Calculated properties

r²SCAN run on orthorhombic Ti₆AuGa₅ (123) surface (space group Immm) finished: work function = 4.34 eV
r²SCAN run on tetragonal Ta₄NiGa (332) surface (space group P4/mcc), NM calculation finished: work function = 4.42 eV